Q: What does RPBE give for a regular near-interface Si–Si bond in SiO2/Si(001) model 3 (1.6 Å into the Si from interface 1, total charge 0, reaction: Si-Si + NH3 → Si-NH2 + H-Si) (remark: one path at one site in one model; not checked against measurements)?
A: The reaction energy ΔEr (EFS − EIS) is 1.25 eV.